Computed values

formula & case & method & remark & result \\
\hline
thermal ALD of CoSi on Co/Si-terminated CoSi(100) from Co(acac)3, then SiH3Cl & doses: 10 Pa for 2 s then 100 Pa for 10 s, with 5 s purges, acac: acetylacetonate & a mean-field microkinetic model on r2SCAN+rVV10//rev-vdW-DF2 (worse than guessing on published processes) & this model missed its lab check; the model has no sink for the precursor's carbon, so any that stays limits growth; the slab's lower magnetic state isn't used; no growth of CoSi, with solid SiC favoured; that may be false, as this functional puts deposition too far uphill & net growth per cycle (GPC) of Co at 400 °C 0.00 atoms/nm²; net growth per cycle (GPC) of Si at 400 °C 0.00 atoms/nm² \\
CoCl₂/SiH₄/H₂ thermal ALD of CoSi₂ (dosed in that order) on Si-terminated CoSi₂(111) & doses: 10 Pa for 2 s then 100 Pa for 10 s then 100 Pa for 10 s, with 5 s purges & a mean-field microkinetic model on RPBE//rev-vdW-DF2 (worse than guessing on published processes) & this model missed its lab check; growth from the precursor alone may be false; some by-products' volatility is assumed; saturation is unsure, as dense layers rebuild the surface; self-limited growth, off the film's composition; the cycles swing, perhaps falsely, and their mean is taken & net growth per cycle (GPC) of Co at 100 °C 1.9 atoms/nm²; net growth per cycle (GPC) of Si at 100 °C 1.9 atoms/nm² \\